First-principles data

Formula	Space group	Case	Method	Remark	Result
hexagonal Zn₂Cu₇	P6̄2m, No. 189	neutral missing copper atom (v(Cu)) (12-fold site), Zn-rich case, periodic cell with 27 atoms	optPBE-vdW	doubtful: it includes the strain energy of another functional's geometry	formation energy 0.4 eV
Co5Pt3Pd2	P4/mmm	-	HSEsol	-	density of states within about 0.4 eV of the Fermi level 0.461 states/eV per atom; spin polarisation near the Fermi level -51.75 %; largest spin moment on one atom 2.401 μB
monoclinic AlCu₂Ti	P2/m, No. 10	neutral missing copper atom (v(Cu)) (next to 4 Al, 6 Cu and 2 Ti), 36 atoms per supercell	r²SCAN+rVV10	-	density of states within about 0.4 eV of the Fermi level 0.741 states/eV per atom
orthorhombic SnSrO₃	Pnma, No. 62	zirconium on the tin site (Zr(Sn)), 1 out of 8	r2SCAN meta-GGA	-	lattice constant a 5.744 Å; lattice constant b 8.104 Å; lattice constant c 5.732 Å; mean distance from the doped site to its 6 nearest neighbours 2.082 Å; change in volume per atom 0.637 %
tetragonal TaZrAlO₆	P4₂nm, No. 102	(100) slab, film thickness 9.3 Å	r2SCAN meta-GGA	-	electron affinity 4.4 eV
hexagonal Ru₂ZrBa₃O₉	P6₃/mmc, No. 194	silver on the ruthenium site (Ag(Ru)), 1 out of 4	MS0	-	density of states within about 0.4 eV of the Fermi level 0.448 states/eV per atom
orthorhombic Cd₃Mg₂Se₂Te₃	Imm2, No. 44	(010) slab, film thickness 6.7 Å	HSE06 hybrid DFT	-	ionization potential 6.0 eV
trigonal Na₂KCsTe₂	P3̄m1, No. 164	(101̄0) slab, film thickness 18.5 Å	DFT-LDA	-	electron affinity 3.0 eV